Computed values

gaseous cyclo[CH2CH2CHCHCHCHCHCH], 10 Pa in 100 Pa of N2 by unimolecular rate theory on PBE0-D3(BJ) (remark: the same calculation in ωB97M-V missed its lab check on main-group rates; faster routes may be missing) -> log10 of an upper bound on the summed rates of all one-step unimolecular decomposition channels in s⁻¹ at 100 °C -14.2, log10 of an upper bound on the summed rates of all one-step unimolecular decomposition channels in s⁻¹ at 200 °C -7.6, log10 of an upper bound on the summed rates of all one-step unimolecular decomposition channels in s⁻¹ at 300 °C -3.4, log10 of an upper bound on the summed rates of all one-step unimolecular decomposition channels in s⁻¹ at 400 °C -0.3, lower bound on the temperature at which the total one-step unimolecular decomposition rate reaches 0.01 s⁻¹ 340 °C